Calculated properties

TmPd2Ge [Pnma] | r²SCAN | d_NN(Pd–Ge): 2.50 angstrom | d_NN(Tm–Ge): 2.95 angstrom
Sc4CPS2 [P2/m] | r²SCAN | elastic stiffness constant C46: 14.3 GPa
ordered AgGa2.5Al2.5 [C2/m] | r²SCAN | width of the energy range where the principal components of Re ε differ in sign: 0.00 eV | mean imaginary dielectric constant ε₂ due to interband transitions at wavelengths of 800 to 2500 nm: 100
LaNi [Pnma] | r²SCAN | electric field gradient V_zz at La: 8.68 ×10²¹ V/m² | EFG asymmetry (La): 0.69 | La quadrupolar coupling constant C_Q (absolute value): 43.2 MHz | highest NQR transition frequency for La: 8.79 MHz | electric field gradient V_zz at Ni: -5.03 ×10²¹ V/m² | EFG asymmetry (Ni): 0.22